DFT results

Task: estimate the rev-vdW-DF2 result for the reaction Si3H8* → SiH3SiH2SiH2* + H* on Si-terminated ZrSi2(021) (axes c < a < b).
Answer: length of the breaking Si-H bond in the transition state 1.83 angstrom, magnitude of the TS imaginary frequency with the slab atoms held fixed 483 cm^-1, q_Bader(ads) at the TS -0.47 e and ZPE(TS) − ZPE(reactant state) -0.09 eV